At the r2SCAN+rVV10 level, a tetragonal MgGeP2(110)/tetragonal HgCdTe2(001) [zincblende (100)] stack shows an ideal work of separation of 0.39 J m⁻², a smallest cross-interface atomic separation of 2.48 Å and an interfacial dipole of 0.14 eV.

At the r2SCAN+rVV10 with HSE06 band edges level, Fm-3m PbSe(100) on I-42d CuPN2(101) shows a valence band offset (film relative to the substrate) of 1.49 eV.

According to HSE, N in place of O at the interface of Pt(110) on β-Ga2O3(100) (1.89×10¹⁴ per cm²) (remark: a nearly equal site gives another shift; a coarse k-mesh; an idealized interface; the same calculation in r2SCAN failed its lab check on Si and Ge) has an n-type SBH modulation by the interfacial dopant, relative to the undoped contact of 0.38 eV.

According to r2SCAN+rVV10, F-43m AlAs(110) on Fm-3m ZrO2(110) has an ideal work of separation of 1.19 J m⁻², a smallest cross-interface atomic separation of 1.72 Å and an interfacial dipole of 2.52 eV.

According to r2SCAN+rVV10, a hexagonal Zr(10-10)/monoclinic HfZrO4(001) [ferroelectric hafnia (100)] stack (remark: this method failed a lab check: work of separation) has an ideal work of separation of 2.64 J m⁻².

According to r2SCAN+rVV10 with HSE06 band edges, an orthorhombic Cs2Se3(010)/cubic BeTe(100) heterostructure has a valence band offset (film relative to the substrate) of -0.09 eV and a conduction band offset (film relative to the substrate) of -0.84 eV.

At the r2SCAN+rVV10 level, Al3Sc(111) on N-ended TaN(11−21) (ε-TaN structure) shows a film–substrate separation of 0.78 Å.

According to r2SCAN+rVV10, a rhombohedral ZnTiO3(10-14)/cubic Y2O3(110) stack has an ideal work of separation of 1.61 J m⁻², a smallest cross-interface atomic separation of 1.90 Å and an interfacial dipole of 1.92 eV.

At the r²SCAN level, a film of CoSi on InP(001) shows an energy per unit interface area of 1.40 J m⁻².

At the r2SCAN+rVV10 with HSE06 band edges level, I41/amd NbBO4(110) on P63mc BeO(10-10) shows a valence band offset (film relative to the substrate) of -2.05 eV and a conduction band offset (film relative to the substrate) of -7.34 eV.

According to HSE, Zn_Ga or Zn_In at the In0.25Ga0.75As/GaAs(001) interface (1.56×10¹⁴ per cm²) has an interfacial segregation energy relative to bulk GaAs of -0.13 eV, an interfacial segregation energy relative to bulk In0.25Ga0.75As of 0.03 eV and a partition energy in In0.25Ga0.75As relative to GaAs of -0.16 eV.

According to r2SCAN+rVV10, a tetragonal Ga2AsP(100) [zincblende (110)]/cubic InSb(110) stack has an ideal work of separation of 0.71 J m⁻², a smallest cross-interface atomic separation of 2.57 Å and an interfacial dipole of 0.35 eV.

At the r2SCAN+rVV10 level, a tetragonal Sn(100)/cubic CaF2(111) stack (remark: this method failed a lab check: work of separation) shows an ideal work of separation of 0.29 J m⁻².

According to r²SCAN, the interface between Al3Sb and a-HfSiO4 (remark: a learned potential made the glass; this method failed a lab check: effective work function on HfO₂) has an EWF of 3.849 eV.

At the r2SCAN+rVV10 level, an orthorhombic ZrSi(010)/orthorhombic BaB2Se6(001) stack shows a smallest cross-interface atomic separation of 2.29 Å and an interfacial dipole of 0.26 eV.

At the r²SCAN level, the interface between crystalline NbPd and a-ZrO2, with 2 interfacial O atoms per nm² (remark: a learned potential made the glass) shows a work function of the separated electrode of 4.997 eV and an unrelaxed work of separation of 3.469 J m⁻².